Calculated properties

| Crystal | Symmetry | Case | Theory | Result |
|---|---|---|---|---|
| Sc3Ni2Zn9 | Immm | - | r2SCAN | CIE L* 79; color coordinate a* 4; CIE 1976 b* coordinate 3; chroma C* 5 |
| MgAu6Bi | P4/mmm | - | r2SCAN | formation energy from the elements -0.1 eV/atom |
| α-terbium disilicate | - | - | r2SCAN | m_e* 0.59 mₑ |
| YInTe2 | P2/m | - | r²SCAN+rVV10 shifted to the HSE06 gap | calculated optical absorption onset relative to E_g 0.60 eV; absorption threshold for vertical transitions at α = 10 μm⁻¹ 2.08 eV; linear absorption coefficient (direct transitions, 589 nm) 11 per μm; maximum theoretical PV efficiency for a 0.5-micrometer-thick absorber (direct absorption only) 17.0 % |
| MgHf | Pmmn | - | r2SCAN | average Bader charge of Hf -0.82 e |
| CaAs4 | P41212 | - | r²SCAN+rVV10 shifted to the HSE06 gap | calculated optical absorption onset relative to E_g 0.13 eV; absorption threshold for vertical transitions at α = 10 μm⁻¹ 2.38 eV; linear absorption coefficient (direct transitions, 589 nm) 3.7 per μm; maximum theoretical PV efficiency for a 0.5-micrometer-thick absorber (direct absorption only) 23.6 % |
| Ag6Zn3Ga2 | P-1 | - | r2SCAN | Ga 4p orbital occupancy per atom 3.1; band center ε_4p − E_F of occupied Ga states -3.44 eV |
| Sr2Pd2Bi | C2/c | - | r²SCAN+rVV10 | resistivity–mean free path product along the worst axis 48.7 ×10⁻¹⁶ Ω m² |
| LiBrF6 | C2/m | - | r²SCAN+rVV10 | cell volume per atom 12 Å^3/atom |
| Tl2Ac2Ti3O10 | I4/mmm | - | r²SCAN+rVV10 | average Bader charge of Tl 0.75 e; average Bader charge of Ac 2.29 e; average Bader charge of Ti 2.30 e; average Bader charge of O -1.30 e |
| Ca2Ag6Al3 | R-3c | - | r2SCAN | spectral width of the indefinite-permittivity range 0.00 eV; average interband dielectric loss factor ε″ over the 800–2500 nm band 49 |
| YFe4Al | F-43m | - | r2SCAN | plasma energy 3.47 eV; RMS Fermi velocity 2.41 ×10⁵ m/s; product of electrical resistivity ρ and carrier mean free path λ 12.6 ×10⁻¹⁶ Ω m²; charge-current spin polarization P_j 42 % |
| Hf2MnCo2 | Immm | - | r2SCAN | plasma energy 3.09 eV; RMS Fermi velocity 2.92 ×10⁵ m/s; product of electrical resistivity ρ and carrier mean free path λ 16.0 ×10⁻¹⁶ Ω m²; minimum plasma frequency 2.51 eV; maximum plasma energy ħω_p 3.77 eV; ρ_0λ along the best axis 10.8 ×10⁻¹⁶ Ω m² |
| CsCeSnSe3 | P21/m | - | r²SCAN+rVV10 shifted to the HSE06 gap | calculated optical absorption onset relative to E_g 0.09 eV; absorption threshold for vertical transitions at α = 10 μm⁻¹ 3.08 eV; linear absorption coefficient (direct transitions, 589 nm) 1.3 per μm; maximum theoretical PV efficiency for a 0.5-micrometer-thick absorber (direct absorption only) 20.6 % |
| Mg2Zn5Ga3 | Ibam | - | r2SCAN | average Bader charge of Mg 1.57 e; average Bader charge of Zn -0.26 e; average Bader charge of Ga -0.61 e |
| MoMnCo2 | Fm-3m | - | r2SCAN | orbital-resolved DOS at E_F for Mo 4d (eV⁻¹ per Mo atom) 0.53; orbital-resolved DOS at E_F for Mn 3d (eV⁻¹ per Mn atom) 0.22; orbital-resolved DOS at E_F for Co 3d (eV⁻¹ per Co atom) 0.16 |
| YNiRuGa2 | I-4m2 | 99Ru Mössbauer spectroscopy | r2SCAN | δ(Ru) relative to metallic Ru -0.34 mm/s; quadrupole coupling eQV_zz at the Ru site 0.10 mm/s; V_zz at the Ru nucleus 1.29 ×10²¹ V/m²; quadrupole asymmetry parameter for ruthenium 0.00 |
| La2Pd2Te | P4/mbm | - | r²SCAN+rVV10 | reflectance at 450 nm 42 %; reflectance at 550 nm 44 %; reflectance at 633 nm 50 %; reflectance at 650 nm 50 % |
| MgAu2F8 | P21/c | - | r2SCAN | average Bader charge of Mg 1.81 e; average Bader charge of Au 1.59 e; average Bader charge of F -0.62 e |
| Ba3ZnPtO6 | R-3c | - | r2SCAN | elastic tensor component C11 183 GPa; elastic tensor component C12 84.2 GPa; elastic tensor component C13 62.0 GPa; elastic tensor component C33 216 GPa; elastic tensor component C44 23.2 GPa; elastic tensor component C14 -1.9 GPa |
| CsAcO2 | P63/mmc | - | r2SCAN | average Bader charge of Cs 0.78 e; average Bader charge of Ac 2.18 e; average Bader charge of O -1.48 e |
| ScCo2B2 | I4/mmm | - | r2SCAN | abs(C_Q) for Co 22.5 MHz; position of the highest-frequency peak in the cobalt NQR spectrum 4.81 MHz; V_zz at the B nucleus 0.61 ×10²¹ V/m²; quadrupole asymmetry parameter for boron 0.00; abs(C_Q) for B 0.599 MHz; position of the highest-frequency peak in the boron NQR spectrum 0.300 MHz |
| YRh4Sn | F-43m | - | r2SCAN | average Bader charge of Y 1.70 e; average Bader charge of Rh -0.53 e; average Bader charge of Sn 0.40 e |
| Rh4Si3Sb | Pm | - | r2SCAN | formation energy from the elements -0.7 eV/atom |